Computed values

| compound | symmetry | theory | lowest ω_opt(Γ) (< 0 if imaginary) [1/cm] |
|---|---|---|---|
| HfZr2CN2 | I4/mmm | DFT-PBEsol | 158.2 |
| Zr4TaN4 | #87 | PET-MAD-S 1.6 (machine-learned potential) | 122.6 |
| PdAu3Sn6 | #14 | DFT-PBEsol | 19.16 |
| NaPdTl2F6 | #139 | DFT-PBEsol | -34.35 |